crystal; system; functional; remark; mixing energy relative to isostructural WMoSe₃Te and WMoSe₃S sheets [meV/atom]
Mo₂SSe₆TeW₂; 2D form; HSE03; doubtful: it includes the strain energy of another functional's geometry; -2.810